Relaxed structures from a DFT study of interstitial Na at the inversion domain boundary of the type IDB* on (10-10) in InN (P63mc)

They can include metastable forms and reference structures, such as a clean host or a free molecule. Learned potentials proposed many of the starting structures, and made any amorphous part.

A guest at one site (In144N144Na, charge +1), relaxed in r2SCAN:
289
Lattice="10.6427 0 0 0 11.4441 0 0 0 36.9844" pbc="T T T"
N 3.639 3.606 0.882
N 7.007 3.605 0.882
In 3.576 5.777 0.931
In 7.071 5.777 0.931
In 0.002 11.379 0.881
N 0.002 3.505 0.999
In 0.002 5.699 0.952
N 0.002 9.232 0.955
N 3.541 9.27 0.96
N 7.105 9.27 0.96
In 3.537 11.44 0.958
In 7.11 11.44 0.958
In 1.931 2.96 1.882
In 8.715 2.959 1.882
N 1.762 0.716 1.997
N 5.323 0.678 1.987
N 8.885 0.716 1.997
In 5.323 2.844 1.982
N 1.78 6.376 1.983
N 5.323 6.437 1.996
N 8.866 6.376 1.983
In 1.779 8.552 1.981
In 5.323 8.605 1.988
In 8.868 8.552 1.981
Na 0.002 1.745 3.018
N 1.735 3.5 4.012
N 5.324 3.536 4.026
N 8.912 3.5 4.012
In 1.775 5.695 4.039
In 5.324 5.711 4.033
In 8.872 5.695 4.039
N 1.779 9.229 4.038
N 8.869 9.229 4.038
N 5.324 9.266 4.043
In 5.324 11.435 4.045
In 1.837 11.376 4.081
In 8.81 11.376 4.081
N 0.002 0.717 5.05
N 3.567 0.683 5.08
N 7.08 0.683 5.08
In 3.539 2.849 5.052
In 7.109 2.849 5.052
N 0.002 6.372 5.073
N 3.548 6.384 5.058
N 7.1 6.384 5.058
In 0.002 8.545 5.067
In 3.56 8.549 5.068
In 7.088 8.549 5.068
In 0.002 2.957 5.26
In 0.002 0.004 7.121
In 3.556 0.001 7.145
In 7.092 0.001 7.145
N 3.545 3.557 7.096
N 7.103 3.557 7.096
In 3.551 5.724 7.129
In 7.097 5.724 7.129
N 0.002 9.28 7.1
N 3.553 9.281 7.102
N 7.095 9.281 7.102
N 0.002 3.612 7.242
In 0.002 5.778 7.171
N 1.773 0.682 8.116
N 5.324 0.686 8.124
N 8.874 0.682 8.116
In 5.324 2.891 8.11
N 1.792 6.42 8.123
N 5.324 6.398 8.112
N 8.855 6.42 8.123
In 1.782 8.625 8.123
In 5.324 8.606 8.117
In 8.866 8.625 8.123
In 1.807 2.888 8.162
In 8.841 2.888 8.162
In 1.775 0.653 10.292
In 5.324 0.673 10.291
In 8.872 0.653 10.292
N 1.782 2.859 10.3
N 5.324 2.88 10.266
N 8.865 2.859 10.3
In 1.78 6.396 10.292
In 5.324 6.383 10.283
In 8.867 6.396 10.292
N 1.777 8.602 10.274
N 5.324 8.59 10.269
N 8.871 8.602 10.274
In 0.002 3.547 11.277
In 3.556 3.548 11.282
In 7.091 3.548 11.282
N 0.002 5.712 11.273
N 3.551 5.711 11.279
N 7.096 5.711 11.279
In 0.002 9.267 11.277
In 3.555 9.268 11.272
In 7.093 9.268 11.272
N 0.002 11.429 11.283
N 3.553 11.432 11.279
N 7.094 11.432 11.279
In 0.002 0.692 13.338
In 3.55 0.69 13.336
In 7.097 0.69 13.336
N 0.002 2.859 13.324
N 3.553 2.856 13.326
N 7.094 2.856 13.326
In 0.002 6.41 13.334
In 3.551 6.413 13.336
In 7.096 6.413 13.336
N 0.002 8.577 13.322
N 3.55 8.58 13.32
N 7.096 8.58 13.32
In 1.777 3.545 14.348
In 8.87 3.545 14.348
N 1.776 5.716 14.341
N 5.323 5.716 14.344
N 8.87 5.716 14.341
In 1.776 9.267 14.346
In 5.323 9.268 14.348
In 8.871 9.267 14.346
N 1.776 11.438 14.343
N 5.323 11.437 14.344
N 8.871 11.438 14.343
In 5.323 3.546 14.354
In 1.776 0.685 16.396
In 5.323 0.685 16.397
In 8.87 0.685 16.396
N 1.776 2.855 16.391
N 5.323 2.854 16.395
N 8.87 2.855 16.391
In 1.775 6.408 16.395
In 5.323 6.408 16.397
In 8.871 6.408 16.395
N 1.776 8.577 16.389
N 5.323 8.577 16.39
N 8.87 8.577 16.389
In 0.002 3.546 17.415
In 3.549 3.546 17.417
In 7.097 3.546 17.417
N 0.002 5.716 17.41
N 3.549 5.716 17.411
N 7.097 5.716 17.411
In 0.002 9.268 17.414
In 3.549 9.268 17.415
In 7.097 9.268 17.415
N 0.002 11.438 17.411
N 3.549 11.437 17.412
N 7.097 11.437 17.412
In 0.001 0.686 19.461
In 3.549 0.686 19.461
In 7.096 0.686 19.461
N 0.001 2.855 19.459
N 3.549 2.855 19.461
N 7.096 2.855 19.461
In 0.001 6.408 19.46
In 3.549 6.408 19.461
In 7.096 6.408 19.461
N 0.001 8.578 19.459
N 3.549 8.578 19.459
N 7.096 8.578 19.459
In 1.775 3.548 20.48
In 5.323 3.548 20.48
In 8.87 3.548 20.48
N 1.775 5.718 20.48
N 5.323 5.718 20.48
N 8.87 5.718 20.48
In 1.775 9.27 20.48
In 5.323 9.27 20.48
In 8.87 9.27 20.48
N 1.775 11.44 20.48
N 5.323 11.44 20.48
N 8.87 11.44 20.48
In 1.775 0.688 22.528
In 5.322 0.688 22.528
In 8.87 0.688 22.528
N 1.775 2.858 22.528
N 5.322 2.858 22.528
N 8.87 2.858 22.528
In 1.775 6.41 22.528
In 5.322 6.41 22.528
In 8.87 6.41 22.528
N 1.775 8.58 22.528
N 5.322 8.58 22.528
N 8.87 8.58 22.528
N 0.001 0 23.549
N 3.548 0 23.549
N 7.096 0 23.549
In 0.001 3.556 23.538
In 3.548 3.556 23.539
In 7.096 3.556 23.539
N 0.001 5.722 23.548
N 3.548 5.722 23.548
N 7.096 5.722 23.548
In 0.001 9.278 23.539
In 3.548 9.278 23.54
In 7.096 9.278 23.54
In 0.001 0.691 25.6
In 3.548 0.691 25.6
In 7.096 0.691 25.6
N 0.001 2.854 25.589
N 3.548 2.855 25.591
N 7.096 2.855 25.591
In 0.001 6.414 25.599
In 3.548 6.414 25.6
In 7.096 6.414 25.6
N 0.001 8.578 25.591
N 3.548 8.577 25.592
N 7.096 8.577 25.592
N 1.774 0.017 26.593
N 5.322 0.017 26.592
N 8.87 0.017 26.593
In 1.774 3.533 26.582
In 5.322 3.533 26.584
In 8.87 3.533 26.582
N 1.774 5.739 26.591
N 5.322 5.739 26.592
N 8.87 5.739 26.591
In 1.774 9.255 26.584
In 5.322 9.255 26.585
In 8.87 9.255 26.584
In 1.774 0.038 28.747
In 5.322 0.039 28.746
In 8.87 0.038 28.747
N 1.772 3.555 28.746
N 5.322 3.555 28.749
N 8.872 3.555 28.746
In 1.774 5.761 28.745
In 5.322 5.762 28.746
In 8.871 5.761 28.745
N 1.774 9.277 28.75
N 8.87 9.277 28.75
N 5.322 9.277 28.75
In 0.001 2.877 29.729
In 3.545 2.878 29.725
In 7.099 2.878 29.725
N 3.547 6.436 29.75
N 7.097 6.436 29.75
In 0.001 8.6 29.731
In 3.548 8.6 29.73
In 7.096 8.6 29.73
N 0.001 0.713 29.753
N 3.549 0.714 29.751
N 7.096 0.714 29.751
N 0.001 6.436 29.752
In 0.001 0.005 31.792
In 3.55 0.006 31.79
In 7.095 0.006 31.79
N 0.001 3.563 31.793
N 3.541 3.564 31.788
N 7.104 3.564 31.788
In 0.001 5.729 31.792
In 3.547 5.73 31.789
In 7.098 5.73 31.789
N 0.001 9.283 31.797
N 3.547 9.284 31.795
N 7.098 9.284 31.795
N 1.776 0.702 32.813
N 5.322 0.7 32.819
N 8.869 0.702 32.813
In 1.771 2.872 32.804
In 5.322 2.87 32.775
In 8.874 2.872 32.804
N 1.774 6.42 32.819
N 5.322 6.428 32.805
N 8.871 6.42 32.819
In 1.775 8.591 32.805
In 5.322 8.597 32.804
In 8.87 8.591 32.805
In 1.781 0.001 34.846
In 8.864 0.001 34.846
N 5.323 3.567 34.824
In 5.323 5.737 34.841
In 5.323 0.006 34.86
N 1.769 3.552 34.87
N 8.876 3.552 34.87
In 1.777 5.723 34.856
In 8.869 5.723 34.856
N 1.771 9.277 34.866
N 5.323 9.285 34.864
N 8.875 9.277 34.867
In 3.566 2.86 35.831
In 7.08 2.86 35.831
N 0.002 0.687 35.868
N 3.547 0.692 35.898
N 7.099 0.693 35.898
In 0.001 2.857 35.894
N 0.001 6.394 35.897
N 3.552 6.431 35.873
N 7.094 6.431 35.873
In 0.002 8.562 35.871
In 3.549 8.599 35.877
In 7.097 8.599 35.877

A guest at one site (In144N144Na, charge +1), relaxed in r2SCAN:
289
Lattice="10.6427 0 0 0 11.4441 0 0 0 36.9844" pbc="T T T"
In 10.642 5.819 0.756
N 3.563 3.541 0.943
N 7.077 3.541 0.943
N 10.642 9.229 0.947
In 3.557 11.41 0.948
In 7.084 11.41 0.948
In 10.642 11.406 0.949
N 10.641 3.574 0.972
In 3.535 5.71 0.962
In 7.105 5.711 0.962
N 3.544 9.241 0.962
N 7.097 9.241 0.962
In 1.833 2.788 1.943
In 8.807 2.788 1.943
N 1.775 0.642 1.984
N 8.865 0.642 1.984
N 5.32 0.679 1.978
In 5.32 2.848 1.979
N 1.732 6.357 2.01
N 5.32 6.394 1.995
N 8.909 6.357 2.01
In 1.772 8.551 1.983
In 5.32 8.568 1.988
In 8.868 8.551 1.983
Na 0 4.612 3
In 5.322 0.024 4.035
N 5.322 3.541 4.035
N 1.759 3.578 4.024
N 8.884 3.578 4.025
In 5.322 5.708 4.041
N 1.779 9.239 4.038
N 8.864 9.239 4.038
N 5.321 9.299 4.024
In 1.777 11.415 4.042
In 8.866 11.415 4.042
In 1.93 5.822 4.142
In 8.714 5.822 4.142
N 0 6.368 5.022
N 0 0.65 5.067
N 3.539 0.687 5.061
N 7.104 0.687 5.061
In 0 2.793 5.133
In 3.535 2.854 5.055
In 7.108 2.854 5.055
N 3.638 6.468 5.14
N 7.005 6.468 5.14
In 0 8.558 5.062
In 3.574 8.636 5.085
In 7.069 8.636 5.084
In 3.548 0.024 7.137
In 7.097 0.024 7.137
N 0.001 3.563 7.129
N 3.546 3.568 7.099
N 7.099 3.568 7.099
In 0.001 5.728 7.119
N 0.001 9.27 7.101
N 3.553 9.305 7.127
N 7.092 9.305 7.127
In 0.001 11.433 7.145
In 3.565 5.729 7.186
In 7.08 5.729 7.186
N 1.77 0.69 8.117
N 5.322 0.694 8.117
N 8.875 0.69 8.117
In 1.781 2.896 8.13
In 5.323 2.894 8.113
In 8.864 2.896 8.13
N 1.768 6.408 8.113
N 8.877 6.408 8.113
In 1.776 8.616 8.12
In 5.323 8.628 8.141
In 8.869 8.616 8.12
N 5.322 6.42 8.16
In 1.775 0.673 10.289
In 5.323 0.677 10.287
In 8.872 0.673 10.289
N 1.777 2.88 10.277
N 5.323 2.884 10.267
N 8.869 2.88 10.277
In 1.772 6.396 10.288
In 5.323 6.407 10.32
In 8.874 6.396 10.288
N 1.776 8.601 10.271
N 5.323 8.611 10.289
N 8.87 8.601 10.271
N 3.549 0 11.277
N 7.097 0 11.277
In 0.002 3.554 11.272
In 3.552 3.555 11.273
In 7.095 3.555 11.273
N 0.002 5.718 11.279
N 3.543 5.719 11.284
N 7.104 5.719 11.284
In 0.002 9.275 11.271
In 3.545 9.281 11.277
In 7.101 9.281 11.277
N 0.002 11.439 11.277
In 0.002 0.699 13.334
In 3.549 0.7 13.335
In 7.097 0.7 13.335
N 0.002 2.865 13.319
N 3.55 2.866 13.32
N 7.096 2.866 13.32
In 0.002 6.421 13.336
In 3.546 6.422 13.34
In 7.1 6.422 13.34
N 0.002 8.587 13.318
N 3.548 8.588 13.322
N 7.099 8.588 13.322
N 1.775 0.002 14.341
N 5.323 0.002 14.341
N 8.871 0.002 14.341
In 1.775 3.553 14.346
In 5.323 3.555 14.347
In 8.871 3.553 14.346
N 1.773 5.723 14.345
N 5.323 5.725 14.341
N 8.873 5.723 14.345
In 1.774 9.276 14.347
In 5.323 9.276 14.346
In 8.872 9.276 14.347
In 1.775 0.692 16.395
In 5.323 0.692 16.395
In 8.87 0.692 16.395
N 1.775 2.862 16.389
N 5.323 2.862 16.389
N 8.87 2.862 16.389
In 1.774 6.414 16.397
In 5.323 6.415 16.395
In 8.871 6.414 16.397
N 1.774 8.584 16.39
N 5.323 8.584 16.389
N 8.871 8.584 16.39
N 0.001 0 17.41
N 3.549 0 17.41
N 7.096 0 17.41
In 0.001 3.552 17.414
In 3.549 3.552 17.414
In 7.096 3.552 17.414
N 0.001 5.721 17.412
N 3.549 5.722 17.41
N 7.096 5.722 17.41
In 0.001 9.274 17.415
In 3.549 9.274 17.414
In 7.096 9.274 17.414
In 0 0.69 19.46
In 3.548 0.69 19.46
In 7.095 0.69 19.46
N 0 2.86 19.458
N 3.548 2.86 19.458
N 7.095 2.86 19.458
In 0 6.412 19.461
In 3.548 6.412 19.46
In 7.095 6.412 19.46
N 0 8.582 19.459
N 3.548 8.582 19.458
N 7.095 8.582 19.458
N 1.774 -0.001 20.479
N 5.322 -0.001 20.479
N 8.869 -0.001 20.479
In 1.774 3.552 20.479
In 5.322 3.551 20.479
In 8.869 3.552 20.479
N 1.774 5.721 20.479
N 5.322 5.721 20.479
N 8.869 5.721 20.479
In 1.774 9.274 20.479
In 5.322 9.274 20.479
In 8.869 9.274 20.479
In 1.773 0.689 22.528
In 5.321 0.689 22.528
In 8.868 0.689 22.528
N 1.773 2.859 22.527
N 5.321 2.859 22.527
N 8.868 2.859 22.527
In 1.773 6.411 22.527
In 5.321 6.411 22.527
In 8.868 6.411 22.527
N 1.773 8.582 22.527
N 5.321 8.582 22.527
N 8.868 8.582 22.527
N -0.001 0.001 23.548
N 3.547 0 23.548
N 7.094 0 23.548
In -0.001 3.556 23.539
In 3.547 3.556 23.538
In 7.094 3.556 23.538
N -0.001 5.723 23.547
N 3.547 5.722 23.546
N 7.095 5.722 23.546
In -0.001 9.278 23.539
In 3.547 9.278 23.538
In 7.094 9.278 23.538
In 3.545 0.689 25.6
In 7.094 0.689 25.6
In 10.641 0.69 25.601
N 3.545 2.853 25.589
N 7.094 2.853 25.589
N 10.641 2.853 25.59
In 3.545 6.412 25.598
In 7.094 6.412 25.598
In 10.641 6.412 25.599
N 3.546 8.576 25.59
N 7.094 8.576 25.59
N 10.641 8.576 25.591
N 1.772 0.015 26.593
N 5.32 0.016 26.592
N 8.867 0.015 26.593
In 1.772 3.53 26.583
In 5.32 3.528 26.582
In 8.867 3.53 26.583
N 1.772 5.736 26.59
N 5.32 5.734 26.586
N 8.867 5.736 26.59
In 1.772 9.253 26.584
In 5.32 9.254 26.582
In 8.867 9.253 26.584
In 1.771 0.035 28.748
In 5.319 0.036 28.746
In 8.866 0.035 28.748
N 1.771 3.552 28.749
N 5.319 3.55 28.747
N 8.867 3.551 28.749
In 1.772 5.758 28.744
In 5.319 5.757 28.738
In 8.866 5.758 28.744
N 1.772 9.274 28.749
N 5.319 9.274 28.746
N 8.866 9.273 28.749
In 3.545 2.873 29.729
In 7.093 2.873 29.729
In 10.64 2.874 29.73
N 3.548 6.433 29.745
N 7.089 6.433 29.745
N 10.64 6.433 29.746
In 3.547 8.597 29.728
In 7.091 8.597 29.728
In 10.64 8.597 29.729
N 3.546 0.709 29.753
N 7.092 0.709 29.753
N 10.64 0.71 29.754
In 3.547 0.002 31.793
In 7.091 0.002 31.793
In 10.64 0.002 31.794
N 3.545 3.556 31.795
N 7.093 3.556 31.795
N 10.64 3.56 31.795
In 3.555 5.722 31.781
In 7.083 5.722 31.781
In 10.64 5.726 31.783
N 3.55 9.281 31.792
N 7.088 9.281 31.792
N 10.64 9.28 31.795
N 1.772 0.697 32.817
N 5.319 0.694 32.822
N 8.866 0.697 32.817
In 1.77 2.865 32.804
In 5.319 2.865 32.802
In 8.868 2.865 32.804
N 1.78 6.421 32.792
N 5.319 6.416 32.825
N 8.858 6.421 32.792
In 1.776 8.592 32.798
In 5.319 8.587 32.809
In 8.862 8.592 32.798
In 1.801 5.712 34.815
In 8.838 5.712 34.815
In 1.778 0.009 34.857
In 8.861 0.009 34.857
N 1.769 3.545 34.871
N 8.869 3.545 34.871
N 5.319 3.553 34.859
In 5.319 5.721 34.867
N 1.787 9.285 34.855
N 5.319 9.265 34.871
N 8.852 9.285 34.855
In 5.319 11.436 34.859
N 10.641 6.458 35.758
In 10.641 8.63 35.842
N 3.549 0.683 35.899
N 7.09 0.683 35.899
N 10.641 0.68 35.9
In 3.553 2.852 35.872
In 7.085 2.852 35.872
In 10.641 2.853 35.895
N 3.539 6.402 35.902
N 7.1 6.402 35.902
In 3.545 8.574 35.883
In 7.094 8.574 35.883

A guest at one site (In144N144Na, charge +1), relaxed in r2SCAN:
289
Lattice="10.6427 0 0 0 11.4441 0 0 0 36.9844" pbc="T T T"
In 3.546 0.016 0.949
In 7.096 0.016 0.949
In 10.638 0.016 0.949
In 3.546 5.74 0.939
In 7.105 5.737 0.938
In 10.629 5.737 0.938
N 3.546 3.571 0.954
N 7.094 3.567 0.953
N 10.639 3.567 0.953
N 3.546 9.29 0.955
N 7.1 9.291 0.952
N 10.634 9.291 0.952
N 1.771 0.706 1.979
N 5.32 0.706 1.979
N 8.867 0.704 1.987
In 1.772 2.874 1.961
In 5.319 2.874 1.961
In 8.867 2.874 1.964
N 1.762 6.432 1.953
N 5.329 6.432 1.953
N 8.867 6.425 1.996
In 1.766 8.601 1.958
In 5.325 8.601 1.958
In 8.867 8.595 1.973
In 1.764 0.024 4.02
In 5.327 0.024 4.02
In 8.867 0.005 4.026
N 1.77 3.559 4.024
N 5.321 3.559 4.024
N 8.867 3.568 4.017
In 1.739 5.727 3.977
In 5.352 5.727 3.977
In 8.867 5.738 4.043
N 1.754 9.299 4.013
N 5.336 9.299 4.013
N 8.867 9.277 4.035
N 3.545 6.47 4.91
In 3.545 2.866 5.031
In 7.103 2.863 5.022
In 10.631 2.863 5.022
In -0.001 8.58 5.039
In 3.545 8.637 4.986
In 7.091 8.58 5.039
N 3.545 0.695 5.061
N 7.096 0.695 5.065
N 10.637 0.695 5.065
N 0.008 6.411 5.078
N 7.082 6.412 5.078
In 3.545 5.841 6.899
N 3.545 3.608 7.092
N 7.105 3.563 7.079
N 10.628 3.563 7.079
In 0.021 5.73 7.14
In 7.07 5.73 7.14
N 0.003 9.261 7.102
N 3.545 9.25 7.076
N 7.088 9.261 7.102
In 3.545 11.415 7.1
In 7.106 11.424 7.108
In 10.627 11.424 7.108
In 1.732 2.802 8.011
In 5.358 2.802 8.011
N 1.771 0.636 8.111
N 5.32 0.636 8.111
N 8.867 0.678 8.112
In 8.867 2.887 8.091
N 8.867 6.389 8.12
In 1.778 8.59 8.097
In 5.313 8.59 8.097
In 8.867 8.598 8.1
N 1.835 6.359 8.151
N 5.256 6.359 8.151
Na 3.545 4.644 9.187
N 1.835 2.928 10.224
N 5.256 2.928 10.224
In 1.778 0.697 10.278
In 5.313 0.697 10.278
In 8.867 0.689 10.274
N 8.867 2.898 10.254
In 8.867 6.4 10.283
N 8.867 8.609 10.263
N 1.771 8.651 10.263
N 5.32 8.651 10.263
In 1.732 6.485 10.363
In 5.359 6.485 10.363
In 0.021 3.557 11.235
In 7.07 3.557 11.235
N 0.003 0.026 11.273
N 3.545 0.037 11.299
N 7.088 0.026 11.273
N 3.545 5.679 11.282
N 7.106 5.724 11.296
N 10.628 5.724 11.296
In 3.546 9.316 11.275
In 7.106 9.307 11.267
In 10.627 9.307 11.267
In 3.546 3.446 11.476
In 0 0.707 13.336
In 7.092 0.707 13.336
N 0.009 2.876 13.297
N 7.083 2.876 13.297
In 3.546 6.421 13.344
N 3.546 8.592 13.313
N 7.097 8.592 13.309
N 10.638 8.592 13.309
In 3.546 0.65 13.388
In 7.103 6.424 13.352
In 10.631 6.424 13.352
N 3.546 2.817 13.464
N 8.867 0.01 14.34
In 8.867 3.55 14.331
In 8.867 9.282 14.349
In 1.739 3.56 14.398
In 5.353 3.56 14.398
N 1.77 5.728 14.351
N 5.321 5.728 14.351
N 8.867 5.719 14.357
In 1.764 9.263 14.354
In 5.328 9.263 14.354
N 1.755 11.432 14.361
N 5.337 11.432 14.361
In 1.767 0.686 16.417
In 5.326 0.686 16.417
In 8.868 0.692 16.401
N 1.763 2.856 16.422
N 5.33 2.856 16.422
N 8.868 2.863 16.379
In 1.772 6.413 16.414
In 5.32 6.413 16.414
In 8.868 6.413 16.411
N 1.771 8.581 16.396
N 5.321 8.581 16.396
N 8.868 8.584 16.387
In 3.546 3.547 17.435
In 7.106 3.55 17.437
In 10.629 3.55 17.437
N 3.546 5.717 17.42
N 7.095 5.72 17.422
N 10.64 5.72 17.422
In 3.546 9.271 17.425
In 7.097 9.271 17.426
In 10.638 9.271 17.426
N 3.546 11.441 17.42
N 7.1 11.44 17.422
N 10.635 11.44 17.422
In 3.546 0.686 19.476
In 7.097 0.686 19.477
In 10.639 0.686 19.477
N 3.546 2.856 19.473
N 7.099 2.856 19.473
N 10.637 2.856 19.473
In 3.546 6.409 19.476
In 7.094 6.41 19.477
In 10.641 6.41 19.477
N 3.546 8.579 19.465
N 7.095 8.58 19.465
N 10.641 8.58 19.465
In 1.771 3.548 20.496
In 5.322 3.548 20.496
In 8.868 3.55 20.503
N 1.773 5.718 20.489
N 5.32 5.718 20.489
N 8.868 5.719 20.491
In 1.772 9.271 20.492
In 5.321 9.271 20.492
In 8.868 9.271 20.495
N 1.772 11.44 20.488
N 5.321 11.44 20.488
N 8.868 11.439 20.493
In 1.773 0.686 22.542
In 5.321 0.686 22.542
In 8.868 0.686 22.546
N 1.772 2.857 22.538
N 5.321 2.857 22.538
N 8.868 2.856 22.543
In 1.773 6.409 22.543
In 5.32 6.409 22.543
In 8.868 6.409 22.545
N 1.773 8.579 22.535
N 5.32 8.579 22.535
N 8.868 8.579 22.537
In 0 3.554 23.557
In 3.547 3.554 23.554
In 7.093 3.554 23.557
N -0.001 5.72 23.558
N 3.547 5.72 23.557
N 7.094 5.72 23.558
In -0.001 9.276 23.554
In 3.547 9.276 23.553
In 7.094 9.276 23.554
N 0 11.442 23.558
N 3.547 11.442 23.556
N 7.093 11.442 23.558
In -0.001 0.687 25.615
In 3.547 0.688 25.614
In 7.094 0.688 25.615
N -0.001 2.851 25.602
N 3.547 2.851 25.6
N 7.094 2.851 25.602
In -0.001 6.41 25.615
In 3.547 6.41 25.614
In 7.094 6.41 25.615
N -0.001 8.574 25.6
N 3.547 8.574 25.599
N 7.094 8.574 25.6
N 1.773 0.013 26.601
N 5.32 0.013 26.601
N 8.868 0.013 26.601
In 1.773 3.528 26.599
In 5.32 3.528 26.599
In 8.868 3.528 26.599
N 1.773 5.734 26.6
N 5.32 5.734 26.6
N 8.868 5.734 26.6
In 1.773 9.251 26.598
In 5.32 9.251 26.598
In 8.868 9.251 26.598
In 1.773 0.037 28.761
In 5.32 0.037 28.761
In 8.868 0.037 28.761
N 1.773 3.553 28.758
N 5.32 3.553 28.759
N 8.868 3.553 28.759
In 1.773 5.759 28.76
In 5.319 5.759 28.76
In 8.868 5.759 28.76
N 1.773 9.275 28.758
N 5.32 9.275 28.758
N 8.868 9.275 28.758
In -0.001 2.878 29.744
In 3.546 2.878 29.745
In 7.094 2.878 29.744
In -0.001 8.6 29.744
In 3.546 8.6 29.745
In 7.093 8.6 29.744
N -0.001 0.714 29.759
N 3.546 0.714 29.76
N 7.094 0.714 29.759
N -0.001 6.436 29.757
N 3.546 6.436 29.759
N 7.093 6.436 29.757
In -0.001 0.012 31.805
In 3.546 0.012 31.806
In 7.093 0.012 31.805
N -0.001 3.567 31.801
N 3.546 3.567 31.802
N 7.093 3.567 31.801
In -0.001 5.733 31.802
In 3.546 5.734 31.805
In 7.093 5.733 31.802
N -0.001 9.29 31.801
N 3.546 9.289 31.802
N 7.093 9.29 31.801
N 1.772 0.708 32.824
N 5.32 0.708 32.824
N 8.867 0.708 32.822
In 1.772 2.879 32.816
In 5.32 2.879 32.816
In 8.867 2.878 32.814
N 1.772 6.431 32.821
N 5.32 6.431 32.821
N 8.867 6.431 32.815
In 1.772 8.601 32.816
In 5.32 8.601 32.816
In 8.867 8.601 32.813
In 1.772 0.017 34.867
In 5.32 0.017 34.867
In 8.867 0.017 34.864
N 1.772 3.569 34.87
N 5.32 3.569 34.87
N 8.867 3.568 34.868
In 1.771 5.739 34.863
In 5.321 5.739 34.863
In 8.867 5.737 34.855
N 1.771 9.291 34.871
N 5.32 9.291 34.871
N 8.867 9.292 34.866
N 3.546 0.708 35.894
N 7.094 0.708 35.894
N 10.64 0.708 35.894
In 3.546 2.878 35.883
In 7.094 2.877 35.882
In 10.64 2.877 35.882
N 3.546 6.431 35.886
N 7.098 6.431 35.885
N 10.636 6.431 35.885
In 3.546 8.601 35.882
In 7.096 8.601 35.882
In 10.638 8.601 35.882
